Calculated properties

| formula | system | method | remark | Sn 3d5/2 CLS in the initial-state approximation, relative to Sn bonded to 4 Cl in an isolated SnCl4 molecule [eV] |
|---|---|---|---|---|
| Si(100)-(2×1):H,OH with one of each on every dimer and all OH along the same edge of the row | Sn atom (in Cl3Sn; bonded to 3 Cl, and to Si of the surface) of reacted SnCl4 (split into Cl3Sn (on Si) and Cl (on Si)), surface coverage 0.85 nm⁻² | r²SCAN ΔSCF on r²SCAN+rVV10 geometries | not checked against measurements; the surface is metastable, as it has a lower form; other products may be lower | -1.44 |